Simulation summary

Calculations on a (110)-oriented film of IrRhZnSn (approx. thickness 9 Å, Co instead of the outermost Ir) with HSE yield a net magnetic moment μ of 0.2 μB/atom.

Calculations on La2FeSnO6 (R-3) with r2SCAN+rVV10 (remark: not the ground state) yield a net magnetic moment μ of 0.4 μB/atom.

With GGA-PBEsol, we obtain for Eu2O2S (10-11) (No. 164) (11.9 Å thick layer) a net magnetic moment μ of 2.4 μB/atom.

With r²SCAN, we obtain for a (10-10)-oriented film of Ti6NiAs2 (approximately 12 Å thick, indexed in the ordered unit cell, with Zr on the outermost Ti sites) a net magnetic moment μ of 0.2 μB/atom.

With r²SCAN, we obtain for Ti2NiAl3 (No. 194) (remark: doubtful) a net magnetic moment μ of 0.4 μB/atom.

Calculations on the (100) surface of SrFeO2Cl (C2/m) (9.5 Å film) with HSE12s (remark: not the ground state) yield a net magnetic moment μ of 0.8 μB/atom.

Calculations on Ni3Cu (1 0 0) (No. 44) (7.4 Å thick layer) with mTASK yield a net magnetic moment μ of 0.5 μB/atom.

Calculations on VMnRuCo (1 1 0) (No. 216) (8.2 Å thick layer) with DFT-LDA (remark: doubtful) yield a net magnetic moment μ of 1.0 μB/atom.

Calculations on Pt4CoNi3Ga4 (No. 2) with r²SCAN yield a net magnetic moment μ of 0.2 μB/atom.

Calculations on uranium nitride chloride (1 0 0) (No. 129) (15.3 Å thick layer) with GGA-PBEsol yield a net magnetic moment μ of 0.7 μB/atom.

Calculations on ferrous fluoride (1 1 0) (No. 12) (12.0 Å thick layer) with HSE (remark: not the ground state) yield a net magnetic moment μ of 1.3 μB/atom.

Calculations on CoAlF6 (10-10) (No. 148) (7.2 Å thick layer) with r2SCAN+rVV10 yield a net magnetic moment μ of 0.5 μB/atom.

Calculations on VBiO3 (No. 62) with MS-B86bl yield a net magnetic moment μ of 0.4 μB/atom.

With r²SCAN, we obtain for BaMn2C2 (1 0 0) (No. 139) (8.9 Å thick layer) a net magnetic moment μ of 0.7 μB/atom.

Calculations on FeNb2S6 (No. 12) with HSE (remark: doubtful: the cells may be in different spin or electronic states, so their differences needn't come from the stated change) yield a net magnetic moment μ of 0.3 μB/atom.

With HSE, we obtain for MnPdS2 (11-20) (No. 166) (9.3 Å thick layer) a net magnetic moment μ of 0.8 μB/atom.